First-principles data

* Sr2ZrVO6 (P4/mmm), +1.5% biaxial strain in the (001) plane: HSE06 hybrid DFT largest spin moment on one atom 0.881 μB
* CaO9RbV3 (P-6c2): PBE+U largest spin moment on one atom 0.000 μB
* LaCo4C (P6/mmm): DFT (PBE) largest spin moment on one atom 1.620 μB
* Ba2Mn6O15Sr (C2/m): PBE+U largest spin moment on one atom 3.340 μB
* Br3V, ultrathin sheet: LAK largest spin moment on one atom 1.882 μB
* FeO6Sb2Sc (R3m): WC largest spin moment on one atom 3.918 μB
* O8Ti3V (P-4m2): rSCAN largest spin moment on one atom 1.047 μB
* K3GdP2O8 (P21/m): PBE+U largest spin moment on one atom 6.840 μB